r2SCAN+rVV10 run on fluorinated monoclinic HfO₂(1̄11) surface (18.3 F/nm²), surface F atom (bonded to 2 Hf; 0.3 Å below the adsorbate-free surface's top heavy atom; one of 2 alike) beside intact adsorbed TaCl5, at a coverage of 0.76/nm² (remark: the surface is metastable, as it has a lower form; partly dissociated, with a bond stretched by over 18%; a bond of the surface opens) finished: minimum F–Hf bond length = 1.98 Å, largest bond length d(F–Hf) = 2.40 Å
r2SCAN ΔSCF on r2SCAN+rVV10 geometries run on amorphous InGaZnO4 with 6.9 OH per nm², Ga atom (in C2H6GaO; bonded to O and C, and to 2 O of the surface) of the adsorbed product of the step O-GaEt2* + H2O → O-GaEt(OH)* + C2H6 (earlier: GaEt3 binds at O-H and loses Et as C2H6), coverage 0.86 per nm² (remark: not checked against measurements; one small patch, and a learned potential made the glass; the surface is metastable, as it has a lower form; the product may have lower forms) finished: Ga 2p3/2 BE shift relative to Ga with 3 C neighbors in free GaEt3 molecules = -0.75 eV, initial-state part of the Ga 2p3/2 shift (relative to Ga bonded to 3 C in gaseous GaEt3) = -0.19 eV, final-state (screening) part of the Ga 2p3/2 shift (relative to Ga bonded to 3 C in gaseous GaEt3) = -0.56 eV